{"compound": "near-interface arsenic vacancy in the Al₂O₃/Ga-terminated GaAs(001) stack", "system": "1.7 Å into the GaAs from interface 1, the upper cation-terminated (001) face of GaAs against Al2O3", "method": "TASK", "remark": "one site in one model; includes a wider rearrangement of the stack; the same calculation in HSE06 missed its lab check", "transition level above valence band of GaAs (+1/-1) [eV]": 0.92}